## TaSi2 [P6222], dissolved Pd, rich limits set by the pure elements or spontaneous vacancies, ignoring other compounds
RPBE on r2SCAN geometries results
remark: the same calculation in r2SCAN missed its lab check
equilibrium E_a for Si-vacancy-assisted diffusion from the ground-state site, Ta-rich: 1.88 eV
equilibrium E_a for Si-vacancy-assisted diffusion from the ground-state site, Si-rich: 2.62 eV

## beta-gallium oxide, complex formed by an iron atom occupying a gallium lattice site and a lithium atom occupying a gallium lattice site (Fe_Ga–Li_Ga), charge-state-specific ground-state geometry
DFT-HSE06 results
remark: the supercell may bias an open shell's anisotropy; not checked against measurements
rate of change of the formation energy with equibiaxial tensile strain in (001), charge -1, Fermi level at the top of the valence band: 22 meV/%
formation energy change per unit tensile strain under [100] uniaxial stress, q = -1, E_F at the valence band maximum: -8 meV/%

## clean gold (111) surface, ordered monolayer of the amine C10H6F17N (R-NH2 → RNH2*, R = 1H,1H,2H,2H-perfluorodecyl), Γ = 2.75 molecules nm⁻², 1/cell
optB88-vdW on rev-vdW-DF2 geometries results
remark: not checked against measurements; without the herringbone reconstruction
monolayer formation energy per molecule from the uncoated substrate and the vapor (negative values favorable): -1.84 eV

## TiSi2(111) surface reaction SiH2I2* → SiHI2* + H* (C54 structure, Si-terminated slab, 15.4 at./nm² of preadsorbed F), slab cell with a surface area of 1.36 nm²
harmonic transition-state theory on r2SCAN+rVV10//rev-vdW-DF2 results
remark: the same calculation in rev-vdW-DF2 missed its lab check on clean surfaces' barriers; the layer has a lower arrangement that the search missed; the surface itself rearranges; counts from the reactant's rearranged layer; the top may be too high, as its layer is in a higher form than the reactant's; may include a further rebuilding of the surface
log₁₀ of the reaction probability per gas-surface collision at 300 °C, without blocking by the layer: -10.9

## Pt [Fm-3m], Fe on Pt's site at the 1/2⟨110⟩ 60° dislocation, Burgers vector 1/2⟨110⟩, line along ⟨110⟩, glide plane (111), one defect per 8.3 Å of line
DFT-PBEsol results
remark: the same calculation in r2SCAN missed its lab check in other metals
binding energy to the dislocation (positive = attractive): 0.03 eV

## Al(N(CH3)2)2Cl* → Al(N(CH3)2)Cl* + N(CH3)2* on the Al-terminated NiAl(100) surface
harmonic transition-state theory on RPBE//rev-vdW-DF2 results
200 °C forward rate constant, log10(k/s⁻¹): 6.2
300 °C forward rate constant, log10(k/s⁻¹): 7.5
400 °C forward rate constant, log10(k/s⁻¹): 8.4
300 °C reverse rate constant per site at unit coverages, log10(k/s⁻¹): 5.0
log10 of the reactive uptake coefficient per gas-surface collision at T = 300 °C: 0.0

## m-hafnium oxide, complex formed by an indium atom occupying a hafnium lattice site and a scandium atom occupying a hafnium lattice site (In_Hf–Sc_Hf), charge -1, spin 1/2, about C1 symmetry, nucleus: Sc with 7 O at 2.09 to 2.26 Å, part of the defect, 2.1 Å from the atom with the most spin
DFT-HSE06 results
remark: transition-metal guests' couplings missed their lab check; a lower, rearranged state exists
weakest principal component of the scandium-45 hyperfine interaction: -14.6 MHz
intermediate-magnitude principal value of the ⁴⁵Sc hyperfine tensor: -15.8 MHz
⁴⁵Sc A-tensor principal component of largest magnitude: -17.2 MHz
core contribution to the ⁴⁵Sc Fermi contact term: 1.96 MHz

## bare Rh(111), Ti atom (bonded to 4 O, and to Rh of the surface) of intact adsorbed Ti(OMe)4, coverage 1.01 per nm²
PBEsol ΔSCF on r2SCAN+rVV10 geometries results
remark: its lab check passed, but had no case like this; its calibration, in a metal, may not carry over; less sure for a transition metal in a compound
Ti 2p3/2 binding energy (referenced to the Fermi level, calibrated to one measured line): 455.25 eV

## HfZrO4 [Cmmm], Pd on Zr's site
DD-RSH-CAM results
remark: less sure for a partly filled d or f shell
(-2/-3) charge transition level above the VBM: 4.96 eV
(-2/-3) charge transition level below the CBM: 1.56 eV
(-3/-4) charge transition level above the VBM: 5.86 eV
(-3/-4) charge transition level below the CBM: 0.66 eV

## gallium arsenide, complex formed by a carbon atom occupying an arsenic lattice site and a sulfur atom occupying an arsenic lattice site (C_As–S_As), charge-state-specific ground-state geometry
DFT-HSE06 results
change in defect formation energy at -1.5% volumetric strain under hydrostatic deformation, charge state 0: -212 meV
change in defect formation energy at +1.5% volumetric strain under hydrostatic deformation, charge state 0: 201 meV
formation energy relative to the unstrained crystal at -2% biaxial strain in the (001) plane, most stable orientation, defect charge 0: -342 meV
formation energy relative to the unstrained crystal at +2% biaxial strain in the (001) plane, most stable orientation, defect charge 0: 279 meV
E_form(ε = -1%) − E_form(ε = 0), uniaxial σ ∥ [110], q = 0, lowest-energy orientation: -86 meV
E_form(ε = +1%) − E_form(ε = 0), uniaxial σ ∥ [110], q = 0, lowest-energy orientation: 61 meV

## antipolar Pbca-HfO2 with 6.25% of the host cations replaced by potassium and 4.69% of the oxygen sites left vacant to compensate, fully relaxed Hf30K2O61 supercell, one special quasi-random structure
r2SCAN+rVV10 results
remark: not checked against measurements; the polar phase is strongly distorted
relative energy (polar Pca2_1 phase = 0): -30.9 meV per formula unit

## the reaction Mo((CH3)3CN)2(N(CH3)2)2* → Mo(CH3C(CH2)(CH3)N)((CH3)3CN)(N(CH3)2)2* + H* on Mo(321) precovered with 16.2 B per nm², 1.67 nm² cell
harmonic transition-state theory on rev-vdW-DF2 results
remark: this method missed its lab check on clean surfaces' barriers; an adsorbed state may be short-lived; the barrier may be far too high, as the path may not begin at the reactant's lowest pose; may be too fast, as any rise to the separated fragments isn't counted
200 °C forward rate constant, log10(k/s⁻¹): 1.0
300 °C forward rate constant, log10(k/s⁻¹): 3.1
400 °C forward rate constant, log10(k/s⁻¹): 4.6

## zirconium nitride [Fm-3m, cubic], iridium atom occupying a nitrogen lattice site (Ir_N), rich limits from the elemental reference phases or the onset of spontaneous vacancy formation, neglecting secondary compound phases
PBEsol on r2SCAN geometries results
remark: not checked against measurements
defect formation energy of dissolved Ir, Zr-rich chemical potentials, bulk Ir reference: 3.19 eV
defect formation energy of dissolved Ir, N-rich chemical potentials, bulk Ir reference: 6.16 eV

## Si(100)-(2×1), with one H on each dimer atom, gain peak (mostly the bend of CH bonded to two C and Hf; the higher in wavenumber of 2 such) in the infrared difference spectrum (after less before, reacting groups only, field normal to the surface, 20 cm-1 line width) of the step Si-H* + HfCp(NMe2)3 → Si-Hf(C5H5)(NMe2)2* + HNMe2, 1.2 nm² cell
r2SCAN+rVV10 results
remark: not checked against measurements; the product may have lower forms
IR intensity gained per cell (single-line equivalent at equal height): 5.8 km/mol

## Si/Ti-terminated Ti5Si3(0001) surface covered by a layer of O atoms, 10.4 O atoms per nm²
RPBE on rescaled rev-vdW-DF2 geometries results
remark: the same calculation in rev-vdW-DF2 missed its lab check on pure metals; metastable, as a structure with one of the layer's atoms under the surface lies lower
average adsorption energy per O atom relative to H2O(g) − H2(g), negative if exothermic: -1.27 eV

## 4H-silicon carbide, complex formed by a magnesium atom occupying a silicon lattice site and the fluorine interstitial (Mg_Si–F_i), 4H polytype, charge +1, spin 1, on the quasi-cubic site of Si, about Cs symmetry, nucleus: C with 3 Si at 1.83 to 1.85 Å and 1 Mg at 2.03 Å, 3.59 Å from the atom with the most spin
r2SCAN on HSE06 geometries results
remark: in a test radical the isotropic part was over 25% off the all-electron value
¹³C isotropic hyperfine parameter a_iso: 15.3 MHz
¹³C anisotropic hyperfine parameter b (A∥ = a + 2b): 10.9 MHz

## glassy La2Si2O7, reaction Si-O + H2 → Si-H + H-O of one molecule with one Si-O bond, one representative site: d(Si–O) = 1.61 Å, attacked Si neighbors 4 O, leaving O neighbors 1 Si + 2 La, ∠Si–O–X = 100°, 143° from this bond
PBE0-D3(BJ) on r2SCAN+rVV10 geometries results
remark: a learned potential made the glass; the attacked bond doesn't fully break
calculated Γ-point band gap of the cell at the transition state: 5.80 eV
calculated E_g(Γ) of the product cell: 6.57 eV

## indium gallium oxide (amorphous, 1 In per 5 Ga), Ga atom (bonded to 5 O; 3.65 Å from the defect) at an O vacancy with two H 3.9 and 4.1 Å away (charge 0; as two H on metals; the missing O was bonded to 3 Ga; the metals nearest to the vacant site are Ga at 2.1 Å, Ga at 2.1 Å, Ga at 2.8 Å, Ga at 2.9 Å and Ga at 2.9 Å)
DFT-r2SCAN results
remark: such values missed their lab check; a learned potential made the glass; includes a lasting rearrangement of the glass; the sign means little, as η is near 1
quadrupole interaction constant C_Q of the ⁷¹Ga nucleus: 10.8 MHz
quadrupolar asymmetry: 0.99

## Sn in place of one Si atom 2.3 Å below the Mo/Si-terminated tetragonal MoSi2(110) surface
rev-vdW-DF2 results
remark: this method missed its lab check on pure metals
ΔE_sub for host + α-Sn(s) → Sn-substituted host + Si(s): 2.07 eV
segregation energy E_seg with respect to the same type of site at a depth of 4.5 Å (negative if this site is favoured): 0.08 eV

## a-InGaZnO (In:Ga:Zn = 1:2:1), Ga atom (neighbours O at 1.90, 1.92, 2.06 and 2.12 Å; H at 1.60 Å; nearest metal Zn at 2.86 Å; 1.6 Å from the defect) at interstitial H (charge -1; as H on metal; nearest metals Ga at 1.6 Å, In at 2.1 Å, Zn at 2.9 Å, Zn at 3.4 Å and Zn at 3.4 Å)
HSE06 ΔSCF on r2SCAN geometries results
remark: not checked against measurements; a learned potential made the glass; usually not the lowest form at this charge; includes a lasting rearrangement of the glass; without the cell's charged background, about 0.2 eV higher per unit of positive charge
Ga 2p core-level binding energy shift relative to the Ga average in the defect-free film: 0.08 eV

## a-InGaZnO (In:Ga:Zn = 2:3:1), In atom (bonded to 4 O; to 5 O without the defect; 2.87 Å from the defect) at an O vacancy (charge +2; the missing O was bonded to 2 In and 2 Ga; nearest metals Ga at 2.4 Å, In at 2.5 Å, Ga at 2.6 Å, In at 2.9 Å and In at 3.6 Å)
DFT-r2SCAN results
remark: not checked against measurements; a learned potential made the glass; without the cell's charged background, about 0.2 eV higher per unit of positive charge; with the core hole its sign may differ
In 1s binding energy shift in the initial-state approximation, relative to the In mean in the pristine film: 0.28 eV
defect-induced initial-state shift in the In 1s binding energy of the same atom: 0.40 eV

## silicon nitride wet-etch step in which aqueous HF with HCl breaks the Si-N bond of the model cluster Si(NHSiH3)(NH2)2-NHSiH3, reactants plus 3 explicit H2O, preformed etchant complex conc. 1 M, associative mechanism
LC-ωPBE-D3(BJ)/SMD//B3LYP-D4 results
remark: this method missed its lab check; the change with temperature is unreliable; probably overstates the barrier, as another protonated group would leave first; ωB97M-V's Si-N barriers are far below those from measured etch rates
decadic logarithm of the Eyring–Polanyi rate per bond in s⁻¹ at 80 °C with the pre-formed etchant complex at 1 mol dm⁻³: 5.7

## triniobium aluminide [Pm-3n, cubic], freestanding 1.02-nm-diameter nanowire oriented along the [100] direction, 24-atom Al6Nb18 repeat unit
DFT-r2SCAN results
bond deficit of the ideal cut normalised to the bulk bond count (r_cut = 3.49 Å): 29 %
undercoordinated atom fraction (as cut, before relaxation): 79 %

## single Cs atom adsorbed on a free-standing 1H-MoS2 monolayer containing one substitutional Nb at one Mo site, transition state for permeation through the layer
r2SCAN+rVV10 results
shortest cesium–molybdenum distance: 2.80 Å
energy required to deform the sheet: 9.71 eV